According to r2SCAN, CaCdPb (P-62m) has a minimum Cd–Pb interatomic distance of 2.97 Å and a minimum Ca–Pb interatomic distance of 3.32 Å.
At the r2SCAN+rVV10 level, tetragonal Ge1 La8 P5 (I-4) shows a minimum La–P interatomic distance of 2.95 Å and a minimum La–Ge interatomic distance of 3.05 Å.
At the r2SCAN level, tetragonal Ag2 Ba2 Na1 (P4/mbm) shows an Ag–Ag nearest-neighbor distance of 2.91 Å, a minimum Ba–Ag interatomic distance of 3.48 Å and a minimum Na–Ag interatomic distance of 3.58 Å.
According to r2SCAN, rhombohedral P1 Sc8 Se3 Te3 (R-3m) has a minimum Sc–P interatomic distance of 2.55 Å, a minimum Sc–Se interatomic distance of 2.66 Å and a minimum Sc–Te interatomic distance of 2.93 Å.